First-principles data

At the transition-state theory on r2SCAN+rVV10 level, the ligand transfer O* + Hhfac → O-H* + hfac*, which hands hfac to a top Sn atom (originally bonded to 5 O) on (110) face of rutile SnO₂ without adsorbates (cell area 1.29 nm²) (remark: not checked against measurements; a lower path may exist; sensitive to the slab's thickness) shows a log10 of the rate coefficient in s⁻¹ for crossing the activation barrier from the adsorbed state, 150 °C of 10.8, a log10 of the rate coefficient in s⁻¹ for crossing the activation barrier from the adsorbed state, 250 °C of 11.3 and a log10 of the rate coefficient in s⁻¹ for crossing the activation barrier from the adsorbed state, 350 °C of 11.6.

At the transition-state theory on RPBE//r2SCAN+rVV10 level, the etch step (*O)3Si(CH3) + HF(g) + HF(g) → (*O)3SiF + CH4(g) + HF(g) (HF replacing CH3, with a second HF as the proton's relay) on amorphous SiO₂ with a surface Si-CH₃ density of 4.1 nm⁻² (reaction site: Si, initial bonds to O: 1.61, 1.64 and 1.66 Å, to C: 1.84 Å, bond broken: 1.84 Å, cell area: 1.45 nm²) (remark: r2SCAN+rVV10 missed its lab check on barriers; a higher saddle may lie on the way; may include the release of crowding strain; one patch of a glass that a learned potential made; one site of one small amorphous model) shows a log₁₀[k(25 °C)/s⁻¹] for reaction from the adsorbed complex of -30.4, a log₁₀[k(250 °C)/s⁻¹] for reaction from the adsorbed complex of -12.6 and a log₁₀[k(600 °C)/s⁻¹] for reaction from the adsorbed complex of -3.2.

According to transition-state theory on HSE06-D3(BJ)//r2SCAN+rVV10, the reaction H* + H* → H2(g) (recombinative desorption) at the two atoms of one dimer (Si-H and Ge-H) on fully strained Si₀.₅Ge₀.₅(001)-(2×1) on the Si lattice, H-covered, in-plane strain −2.0% (surface supercell of 2.36 nm²) (remark: r2SCAN+rVV10 missed its lab check on barriers; a higher saddle may lie on the way; one random arrangement of the alloy; other bonds change too; the surface rearranged as it relaxed) has a log10 of k in 1/s for the activated step at a temperature of 400 °C of -2.7, a log10 of k in 1/s for the activated step at a temperature of 600 °C of 1.0, a log10 of k in 1/s for the activated step at a temperature of 800 °C of 3.4 and a log10 of k in 1/s for the activated step at a temperature of 1000 °C of 5.0.

According to transition-state theory on RPBE//r2SCAN+rVV10, the etch step *RuBr + *Br → RuBr2(g) (the Ru is an adatom, and takes Br from the terrace) on Ru(0001) with 4.0 Br per nm² on its terrace (1.01 nm² cell) (remark: not checked against measurements; a higher saddle may lie on the way; the products lie above the transition state) has a log10 of the rate constant of the barrier-crossing step at 25 °C, with k in s⁻¹ of 4.7, a log10 of the rate constant of the barrier-crossing step at 250 °C, with k in s⁻¹ of 8.0 and a log10 of the rate constant of the barrier-crossing step at 600 °C, with k in s⁻¹ of 9.7.

According to transition-state theory on rev-vdW-DF2//r2SCAN+rVV10, the etch step *IrCl2 + *Cl → IrCl3(g) (the Ir is an adatom, and takes Cl from the terrace) on Ir(111) with a terrace Cl density of 3.9 per nm² (cell area 1.02 nm²) (remark: not checked against measurements; the products lie above the transition state) has a log10 of the rate constant of the barrier-crossing step at 25 °C, with k in s⁻¹ of 2.9, a log10 of the rate constant of the barrier-crossing step at 250 °C, with k in s⁻¹ of 6.8 and a log10 of the rate constant of the barrier-crossing step at 600 °C, with k in s⁻¹ of 8.9.

At the transition-state theory on RPBE//r2SCAN+rVV10 level, the reaction O-ZnEt* + H2O → O-Zn(OH)* + C2H6 (co-reactant's ligand exchange; following O-H* + ZnEt2 → O-ZnEt* + C2H6; the grafted Zn is bonded to one O and one OH of the surface) on bixbyite-structure In₂O₃(111) surface hydroxylated with 3.4 bridge-bonded OH per nm² (surface supercell of 1.78 nm²) (remark: r2SCAN+rVV10 missed its lab check on barriers) shows a lg(k/s⁻¹), adsorbed state → TS, at 300 °C of -0.2 and a lg(k/s⁻¹), adsorbed state → TS, at 400 °C of 1.8.

At the transition-state theory on RPBE//r2SCAN+rVV10 level, the etch step (*Si)SiF3 + *Si-F → *Si + *Si + SiF4(g) (SiF4 leaving, with a neighbour's F; once the site has reacted with 2 F2) on Si(100)-(2×1), with one F on each dimer atom (1.18 nm² cell) (remark: r2SCAN+rVV10 missed its lab check on barriers) shows a log10 of the rate constant of the barrier-crossing step at 25 °C, with k in s⁻¹ of -6.1, a log10 of the rate constant of the barrier-crossing step at 250 °C, with k in s⁻¹ of 2.3 and a log10 of the rate constant of the barrier-crossing step at 600 °C, with k in s⁻¹ of 6.9.

At the transition-state theory on rev-vdW-DF2//r2SCAN+rVV10 level, the etch step (*N)2(*NH)GeF + HF(g) + H2O(g) → (*N)2GeF2···*NH2 + H2O(g) (HF adding across the Ge-N back bond (to *NH), with H2O as the proton's relay; Ge in place of the reacting Si atom) on β-Si3N4(0001) with 6.0 NH2 and 6.0 NH per nm² (1.50 nm² cell) (remark: r2SCAN+rVV10 missed its lab check on barriers) shows a log₁₀[k(25 °C)/s⁻¹] for reaction from the adsorbed complex of -3.7, a log₁₀[k(250 °C)/s⁻¹] for reaction from the adsorbed complex of 2.9 and a log₁₀[k(600 °C)/s⁻¹] for reaction from the adsorbed complex of 6.5.

According to transition-state theory on r2SCAN+rVV10, the ligand transfer F* + AlCl(CH3)2 → CH3* + AlFCl(CH3), which hands CH3 to a top Ga atom (originally bonded to 5 F) on GaF3(01-12) at its fivefold site (2.01 nm² cell) (remark: this method missed its lab check on barriers; the products lie above the transition state) has a log10 of the rate coefficient in s⁻¹ for crossing the activation barrier from the adsorbed state, 150 °C of 7.9, a log10 of the rate coefficient in s⁻¹ for crossing the activation barrier from the adsorbed state, 250 °C of 8.6 and a log10 of the rate coefficient in s⁻¹ for crossing the activation barrier from the adsorbed state, 350 °C of 9.0.

At the transition-state theory on HSE06-D3(BJ)//r2SCAN+rVV10 level, the reaction Si2H6(g) → Si2H5* + H* (dissociative adsorption) at the two atoms of one dimer (bare Si and bare Si) on clean Si(001)-(2×1) with a single substitutional P in the top layer, at the nearest equivalent site not directly bonded to the reaction site (surface supercell of 2.36 nm²) (remark: r2SCAN+rVV10 missed its lab check on barriers) shows a lg(k/s⁻¹), adsorbed state → TS, at 1000 °C of 10.6.

At the transition-state theory on HSE06-D3(BJ)//r2SCAN+rVV10 level, the reaction SiH2* → SiH* + H* (decomposition of an adsorbed fragment; the group's H moves to a surface Ge atom that is two bonds from its site) bridging the two atoms of one dimer (Ge and Ge) on otherwise clean Ge(001)-2x1 strained in plane by −1.5% (surface supercell of 2.48 nm²) (remark: r2SCAN+rVV10 missed its lab check on barriers) shows a log10 of k in 1/s for the activated step at a temperature of 300 °C of 0.7, a log10 of k in 1/s for the activated step at a temperature of 400 °C of 2.5 and a log10 of k in 1/s for the activated step at a temperature of 500 °C of 3.9.

At the transition-state theory on RPBE//r2SCAN+rVV10 level, the reaction MoO2Cl2 → MoO2Cl* + Cl* (dissociative adsorption) on bare TiN film surface, (100) orientation (surface supercell of 1.16 nm²) (remark: r2SCAN+rVV10 missed its lab check on barriers) shows a lg(k/s⁻¹), adsorbed state → TS, at 100 °C of 2.2, a lg(k/s⁻¹), adsorbed state → TS, at 200 °C of 4.4, a lg(k/s⁻¹), adsorbed state → TS, at 300 °C of 5.8 and a lg(k/s⁻¹), adsorbed state → TS, at 400 °C of 6.8.

According to transition-state theory on rev-vdW-DF2//r2SCAN+rVV10, the reaction N-AlMe(OiPr)* + N → N-AlMe(OCMe2)* + NH (hydrogen abstraction by a radical; following N-H* + AlMe2(OiPr) → N-AlMe(OiPr)* + CH4; the grafted Al is bonded to one N and one NH2 of the surface) on (101̄0)-oriented AlN functionalized with a single NH₂ at every surface Al site and a single H at every surface N site (simulation cell of area 0.93 nm²) (remark: not checked against measurements) has a log10(kf/s⁻¹) at 100 °C starting from the adsorbed pre-reaction complex of 11.1 and a log10(kf/s⁻¹) at 200 °C starting from the adsorbed pre-reaction complex of 11.4.

At the transition-state theory on ωB97M-V//r2SCAN+rVV10 level, the reaction B(C2H5)3(g) → B(C2H5)2* + C2H5* (dissociative adsorption; B(C2H5)2 goes to the N atom and C2H5 to the Ga atom) at two top atoms that surface each other across a trough (bare Ga and bare N) on clean (101̄0) face of GaN (surface supercell of 1.32 nm²) (remark: r2SCAN+rVV10 missed its lab check on barriers) shows a lg(k/s⁻¹), adsorbed state → TS, at 700 °C of 10.6, a lg(k/s⁻¹), adsorbed state → TS, at 900 °C of 11.1 and a lg(k/s⁻¹), adsorbed state → TS, at 1100 °C of 11.4.

According to transition-state theory on r2SCAN+rVV10, the etch step *WOF3 + *F → WOF4(g) (the W is an adatom, and takes F from the terrace) on W(110) with a terrace F density of 0.9 per nm² (cell area 1.13 nm²) (remark: not checked against measurements; a higher saddle may lie on the way; the products lie above the transition state) has a log10 of the rate constant of the barrier-crossing step at 25 °C, with k in s⁻¹ of -2.5, a log10 of the rate constant of the barrier-crossing step at 250 °C, with k in s⁻¹ of 3.9 and a log10 of the rate constant of the barrier-crossing step at 600 °C, with k in s⁻¹ of 7.3.

At the transition-state theory on r2SCAN+rVV10 level, the etch step *AlF3 + *O + HF(g) + H2O(g) → *AlF3-F + *O-H + H2O(g) (HF splitting its H-F bond over AlF3 and O, with H2O as the proton's relay) on fluorinated α-Al2O3(0001), with 15.3 bridging F per nm² (in-plane cell area of 1.37 nm²) (remark: not checked against measurements; a lower path may exist; a surface atom is also pulled from its site) shows a log₁₀[k(25 °C)/s⁻¹] for reaction from the adsorbed complex of -41.2, a log₁₀[k(250 °C)/s⁻¹] for reaction from the adsorbed complex of -19.1 and a log₁₀[k(600 °C)/s⁻¹] for reaction from the adsorbed complex of -7.5.